Formula  Symmetry  Method  Bulk modulus [GPa]
Co2Ca2I  P63/mmc  r2SCAN meta-GGA  49
Mo3Si4  I4/mmm  DFT (PBEsol)  229
W12Al7AuO48  P1  r2SCAN meta-GGA  34
AlRu6Ti5  Immm  r2SCAN meta-GGA  230
ULu2O6  Immm  r2SCAN meta-GGA  207
PrCuGe2  Cmcm  r2SCAN meta-GGA  92
Al2Cu4Sr  I4/mcm  r2SCAN meta-GGA  93
Ag8Ca19N7  Fm-3m  r2SCAN meta-GGA  48
Co3P  I-4  r2SCAN meta-GGA  213
PtTi9Sc8B36  R-3m  r2SCAN meta-GGA  226
CaAg2  Imma  r2SCAN meta-GGA  56
In2TeO6  P321  r2SCAN+rVV10  170
Sc5As2Se  Pnma  r2SCAN meta-GGA  91
La4P2I3  P-3m1  r2SCAN+D4  30
LaCu5Ga7  Imm2  r2SCAN meta-GGA  104
ReC4O4Cl  P21/c  r2SCAN+rVV10  14